First-principles data

At the r2SCAN+D3(BJ) level, CdSnO3 (R3c) shows an average ε∞ of 4.509 and a polarization-averaged long-wavelength refractive index of 2.123.

At the DFT-PBEsol level, zinc-blende MgSe shows an average lattice thermal conductivity at 300 K of 18.40 W/(m K) and an orientation-averaged phonon thermal conductivity at 300 K for isotopically pure material of 19.68 W/(m K).

At the r2SCANh level, cubic BaCa₃Te₄ (Pm-3m, No. 221) shows a computed smallest valence-to-conduction band gap at the same k-point of 2.452 eV.

According to DFT-HSE06, tetragonal MgPbSSe (P4/mmm, No. 123) has an E_f of -0.85 eV atom⁻¹.

According to DFT-HSE06, tetragonal MgLa₂TlN (P4/mmm, No. 123) has an E_f of -0.79 eV atom⁻¹.

At the DFT-r2SCAN level, tetragonal AgSn₃ (P4/mmm, No. 123) shows a ρλ figure of merit for c-axis transport of 8.180 10⁻¹⁶ Ω m².

According to vdW-DF3-opt2, CaAg2Sn (P4/mmm) (remark: doubtful) has a Fermi velocity averaged over the Fermi surface of 8.399 10⁵ m/s.

According to DFT (LDA), monoclinic Zr₂GeSi₂ (C2/c, No. 15) has a DOS within ~0.2 eV of EF of 0.339 states/eV per atom.

According to r2SCAN+rVV10+SOC, ZrTiSe2Te2 (P3m1) has a computed VBM–CBM gap of 0.00 eV.

According to DFT-r2SCAN, hexagonal K₂HfH₆ (P-62m, No. 189) (+1.5% (0001) biaxial strain) (remark: without LO-TO splitting) has a highest phonon wavenumber at q = 0 (without LO–TO splitting) of 1399 1/cm.

According to DFT-HSE06, monoclinic CdHgZn₂Se₄ (Cm, No. 8) (uniaxial [100] strain of -2%) has a computed VBM–CBM gap of 1.28 eV.

According to HSE06+D3, tetragonal OF₂ (I4₁/amd, No. 141) (2 GPa) (remark: doubtful: two programs disagree under rVV10) has a computed VBM–CBM gap of 6.00 eV.

At the DFT-HSE06 level, Sc2PBi (P63/mmc) (at 1.5 GPa) shows a DOS within ~0.2 eV of EF of 0.285 states/eV per atom.

At the MACE-MPA-0 (machine-learned potential) level, hexagonal HfCuZn₄ (P6/mmm, No. 191) shows a Voigt–Reuss–Hill shear modulus of 27.42 GPa, a Young's modulus (Voigt–Reuss–Hill average) of 75.62 GPa, an elastic constant C11 of 201.8 GPa, an elastic constant C12 of 73.99 GPa, an elastic constant C13 of 62.47 GPa and an elastic constant C33 of 148.4 GPa.

At the rVV10 level, tetragonal SrAuIn₂Ge (I4mm, No. 107) shows a DOS within ~0.2 eV of EF of 0.288 states/eV per atom.

At the DFT-HSE06 level, orthorhombic La₂CdSi (Pmmm, No. 47) shows a bulk modulus B0 of 53 GPa.

According to DFT-PBEsol, CaCoSn (P4/nmm) has an E_f of -0.35 eV atom⁻¹.

According to PET-OMat-S (machine-learned potential), orthorhombic Hf₂ZrTa₃Fe₆ (Cmmm, No. 65) has a Voigt–Reuss–Hill shear modulus of 65.30 GPa, a Young's modulus (Voigt–Reuss–Hill average) of 174.1 GPa, a Poisson's ratio (Voigt–Reuss–Hill average) of 0.333, a longitudinal wave velocity of the polycrystalline aggregate of 4.621 km s⁻¹, a vt (polycrystal) of 2.311 km s⁻¹ and a ΘD (elastic) of 312.9 K.

At the DFT (LDA) level, triclinic NaAlSnTe₃Se (P1, No. 1) shows a cell volume per atom of 32.5 Å³ per atom.

According to PET-OMAD-S (machine-learned potential), L21 ScPd₂In has a lowest optical-branch frequency at the BZ center (negative for an imaginary mode) of 94.10 1/cm.

According to mBEEF, tetragonal MgSc₂Pd₃ (P4/mmm, No. 123) (under uniaxial strain of +3.6% in the [110] direction, other dimensions fixed) has an elastic strain energy of 11.63 meV per atom and an axial stress under uniaxial loading (tensile positive) of 6.106 GPa.

According to DFT (LDA), hexagonal ScCu₂In₃ (P6/mmm, No. 191) has a DOS within ~0.2 eV of EF of 0.396 states/eV per atom.

At the DFT-PBEsol level, orthorhombic Sr₂CuAgF₈ (Fmmm, No. 69) shows an E_f of -2.62 eV atom⁻¹.

At the r2SCAN+rVV10 level, MgBeZnSe3 (P3m1) (+2.4% shear strain between [1-100] and [0001]) shows an elastic strain energy of 0.744 meV per atom and a shear stress of 0.450 GPa.

According to DFT-PBEsol, CdHg3Se4 (I-42m) has an E_f of -0.30 eV atom⁻¹.

At the DFT-r2SCAN level, rhombohedral Hf₂GaC (R-3m, No. 166) shows an E_f of -0.85 eV atom⁻¹.

At the AM05 level, trigonal MgAl₂Si₂ (P-3m1, No. 164) shows a cell volume per atom of 18.8 Å³ per atom.

At the DFT-HSE06 level, trigonal ZrW₅N₆ (P-3m1, No. 164) shows a computed VBM–CBM gap of 0.00 eV.

According to PBEsol+DMFT, orthorhombic ZrTi₃N₄ (Pmmm, No. 47) has a maximum dynamically screened moment of a d shell in the paramagnetic state of 0.114 Bohr magnetons, a maximum equal-time d-shell moment of 1.443 Bohr magnetons and a quasiparticle mass enhancement 1/Z of 1.177.

At the DFT-HSE06 level, cubic MgRhCuGa (F-43m, No. 216) (remark: without LO-TO splitting) shows a highest phonon wavenumber at q = 0 (without LO–TO splitting) of 301 1/cm.

According to DFT-r2SCAN, cubic Ba₂GaNbO₆ (Fm-3m, No. 225) (+3% (111) biaxial strain) has a cell volume per atom of 13.7 Å³ per atom.

At the OFR2 level, LaPdGe2Si (I4mm) shows an E_f of -0.72 eV atom⁻¹.